When Cd2Si2P3As (C2) is calculated with MACE-MPA-0 (machine-learned potential), the incompressibility is 75 GPa.